Calculated properties

Crystal; Symmetry; System; Theory; Remark; Result
InGaZnO4; P2/m, No. 10; In vacancy (V_In), ordered-cation cell, In site, coordination number 6 (O), d_avg = 2.19 Å, M = 2 μB (q = -1), M = 1 μB (q = -2); DD-r²SCAN; one charge is never the lowest (negative U); "ε(−/2−) − E_v 1.98 eV; E_c − ε(−/2−) 2.11 eV"
non-crystalline SiO2; -; one HF molecule; PBE0-D3(BJ) on r²SCAN+rVV10 geometries; "not checked against measurements; a learned potential made the glass; in some cells a lower path may be missing, or one of the path's saddles is unconfirmed, so the barrier may be too low"; "gas permeation barrier, taken as the maximum insertion energy along the easiest path through the glass with respect to the free gas (median of 5 supercells) 0.12 eV; overall diffusion barrier along the optimal minimum-energy path (MEP) through the glass, referenced to the lowest-energy site (5-cell median) 0.51 eV"
aminated monoclinic HfO2(001), with 3.8 bridging NH2 and 3.8 bridging OH per nm²; -; "surface Hf atom (bonded to 5 O and N, and to Br of the adsorbate; 1.2 Å below the adsorbate-free surface's top heavy atom) beside reacted HBr (split into Br (on Hf) and H (on O)), coverage 0.95 per nm²"; r²SCAN ΔSCF on r²SCAN+rVV10 geometries; "its lab check passed, but had no case like this; the surface is metastable, as it has a lower form; its calibration, in a metal, may not carry over; other products may be lower; less sure for a transition metal in a compound"; Hf 4f7/2 core-level binding energy (CLBE, from the surface's pre-adsorption vacuum level, aligned to one measured peak) 20.60 eV
Ru(0001) with adsorbed B2H6 and no other surface species or termination layer; -; coverage 0.99 per nm², reacted: split into B2H5 (on Ru) and H (on Ru), 2 B-H bonds opened; r²SCAN+rVV10; -; "shortest B_ads–Ru_surf bond distance 2.15 angstrom; shortest H_ads–Ru_surf bond distance 1.73 angstrom"
interstitial O near the interface of HfO2/SiO2 on Si(001); -; 1.1 Å into the amorphous SiO2 from interface 1, the upper (001) face of Si against SiO2, bonded to 2 Si at charge 0, bonded to 2 Si at charge -2; hybrid DFT (HSE06); "one site in one model; the defect moves or rebonds away from this site"; "net spin magnetic moment in charge state 0 0.00 μ_B; nearest-neighbor distance of the O atom, to Si, charge state 0 1.619 angstrom; q_IAO(O), charge state 0 -0.92 e"
F/NH-terminated a-Si3N4 (4.3 F/nm², 4.3 NH/nm²); -; "etch step (*N)SiF3 + HF(g) + NH3(g) → *NH + NH3(g) + SiF4(g) (HF breaking the last Si-N back bond, with NH3 as the proton's relay; once the site has reacted with 2 HF), at the Si atom initially coordinated to three F at 1.57, 1.58 and 1.58 Å and one N at 1.67 Å, breaking the 1.67 Å bond, 1.16 nm² supercell"; transition-state theory on HSE06-D3(BJ)//r²SCAN+rVV10; "r2SCAN+rVV10 missed its lab check on barriers; its edge-sharing tetrahedra may be unusually reactive; one patch of a glass that a learned potential made; one site of one small amorphous model; the products lie above the transition state; the surface is metastable, as it has a lower form"; "log10 of the rate constant in s⁻¹ for passage from the adsorbed state through the TS at 25 °C 0.7; log10 of the rate constant in s⁻¹ for passage from the adsorbed state through the TS at 250 °C 5.1; log10 of the rate constant in s⁻¹ for passage from the adsorbed state through the TS at 600 °C 7.4"
reaction HfF2(NH2)(g) → HfF2(g) + NH2(g); -; -; r²SCAN-D4//ωB97X-D3(BJ); "not checked against measurements; the spin-orbit correction may lower a closed shell slightly too much"; bond dissociation energy D_0 4.55 eV
diamond cubic Si; Fd-3m; Se on Si's site, in its lowest form at each charge; DD-r²SCAN; -; one third of the trace of the isotropic elastic dipole tensor, Tr(P)/3, in the +1 charge state with the Fermi energy at the valence-band edge (positive if the defect expands the lattice) 3.3 eV
amorphous In-Ga-Zn oxide (In:Ga:Zn = 2:3:1); -; "O atom (bonded to 1 In, 1 Ga and 1 Zn; 3.53 Å from the defect) at an O vacancy holding two H (charge +2; as one H on metal and a hydroxyl; the missing O was bonded to 2 In, 1 Ga and 1 Zn; nearest metals Ga at 1.8 Å, In at 2.2 Å, Zn at 2.5 Å, In at 2.5 Å and In at 3.6 Å)"; HSE06 on r²SCAN geometries; "such values missed their lab check; a learned potential made the glass"; C_Q(¹⁷O) 5.43 MHz
AlHCl2(ads) → AlHCl(ads) + Cl(ads) on Al-terminated θ-phase CuAl2(001); -; -; r²SCAN+rVV10//rev-vdW-DF2; this method puts whole depositions too far uphill; ΔE_rxn (species adsorbed separately) 0.19 eV
bare Rh(111) slab; -; O atom (bonded to H and C, and to Rh of the surface) of intact adsorbed MeOH, adsorbate coverage of 1.01 per nm²; RPBE ΔSCF on r²SCAN+rVV10 geometries; not checked against measurements; core-level O 1s binding-energy shift (relative to O bonded to H and C in gaseous MeOH, after adding the adsorbate-free surface's work function) -1.16 eV
amorphous In-Zn mixed oxide with a molar In-to-Zn ratio of 1:5; -; "In atom (bonded to 5 O; 3.55 Å from the defect) at interstitial H (charge -1; as H on metal; nearest metals Zn at 1.6 Å, Zn at 1.7 Å, Zn at 2.7 Å, Zn at 2.7 Å and Zn at 2.8 Å)"; HSE06 on r²SCAN geometries; "such values missed their lab check, which had only other elements; a learned potential made the glass; usually not the lowest form at this charge"; QCC C_Q for In-115 210 MHz
calcium replacing hafnium paired with a vacancy of oxygen at the 180-degree domain wall on (010) in polar orthorhombic (Pca21) Hf0.5Zr0.5O2; -; with the tetragonal pattern reversed and the polar layers in register, which is locally Pbca, cations ordered in planes that alternate along c, charge 0, defect at (0, 0, 0) and (0.25, -0.25, 0.25) of the non-polar parent's cell, 3-fold O site, one defect per 53 Å² of wall; r²SCAN on r²SCAN+rVV10 geometries; not checked against measurements; "defect binding energy at the domain wall, where positive values favor binding 0.090 eV; absolute energy difference between the two domains 0.000 eV"
MoCl3 adsorbed on the Mo (111) facet; -; -; rev-vdW-DF2; some starts fell apart, so it may be short-lived; "shortest Mo(adsorbate)–Mo(surface) bond length 2.52 angstrom; smallest bond length between Cl of the adsorbate and Mo of the surface 2.39 angstrom; longest Mo–Cl bond in the adsorbed species 2.57 angstrom"
C2H6(a) → C2H5(a) + H(a) step on the C49-TiSi2(021) slab terminated by Si (bulk cell with a < c < b); -; -; optB88-vdW//rev-vdW-DF2; not checked against measurements; ΔE_rxn (species adsorbed separately) -0.45 eV
gaseous Ir(MeCp)(chd); -; name: (1,3-cyclohexadiene)(methylcyclopentadienyl)iridium; ωB97M-V//ωB97X-D3(BJ); the ion is at best metastable; "contribution of iridium 5d atomic orbitals to the molecular orbital holding the excess electron in the rearranged anion 52 %; contribution of carbon 2p atomic orbitals to the molecular orbital holding the excess electron in the rearranged anion 34 %; contribution of iridium 6s atomic orbitals to the molecular orbital holding the excess electron in the rearranged anion 6 %; root-mean-square radius of the orbital occupied by the excess electron in the rearranged anion 2.0 angstrom"
ZnEt2 adsorbed on Ir(111), with a quarter layer of O in fcc hollows (2×2); -; coverage 0.98 per nm², reacted: split into ZnC2H5 (on Ir) and C2H5 (on Ir), 1 Zn-C bond opened; vdW-DF2; not checked against measurements; reaction energy for chemisorption from the gas, with reaction at the surface (negative = exothermic) -1.70 eV
elementary step AlFI2* → AlFI* + I* at the Al/Ni-terminated (110) surface of NiAl; -; -; RPBE//rev-vdW-DF2; a bond is so stretched that an adsorbate may be little more than its pieces; activation barrier relative to the adsorbed reactant 0.08 eV
gaseous GeS2⁺; -; doublet, cation of: germanium disulfide; ωB97X-D3(BJ); -; "harmonic wavenumber of normal mode 1 of 4 in order of increasing frequency 98 cm^-1; harmonic wavenumber of normal mode 2 of 4 in order of increasing frequency 118 cm^-1; harmonic wavenumber of normal mode 3 of 4 in order of increasing frequency 372 cm^-1; harmonic wavenumber of normal mode 4 of 4 in order of increasing frequency 560 cm^-1"
3C-SiC; -; Pd-on-C substitution (Pd_C), defect charge +2, concentration 1e20 cm⁻³, carrier-phonon scattering not included; HSE06 (partly with r²SCAN force constants) + T-matrix and Boltzmann transport; "the same calculation in r2SCAN missed its lab check on dopants that give free carriers; the defect's scattering is probably a little low; may not be converged in the phonon mesh; from a small supercell, whose images affect the defect strongly"; "κ_L (300 K, boundary MFP 20 nm) 30.3 W m-1 K-1; κ_L (300 K, boundary MFP 100 nm) 68.8 W m-1 K-1; κ_L (300 K, boundary MFP 1000 nm) 123 W m-1 K-1"